DFT results

Compound  Space group  Case  Theory  Calculated smallest direct gap [eV]
hexagonal GaBNP  P-6m2  +2.4% uniaxial strain along [11-20]  LDA (VWN)  0.406
orthorhombic Zn4MgSeTe4  Imm2  -  HSEsol  1.963
tetragonal LuNbO4 (lutetium niobate)  P-4m2  at 8 GPa  r2SCAN  2.344
orthorhombic Zr2LaNaO6  Pmm2  -  HSE06@PBE  5.672